Calculated properties

Formula & Space group & Method & Electronic density of states near the Fermi level (within about 0.2 eV) [states/eV per atom] & Mean carrier speed at the Fermi energy [10⁵ m/s] \\
\hline
Rh2 Ti1 Y1 & P4/mmm & LDA & 0.878 & 2.979 \\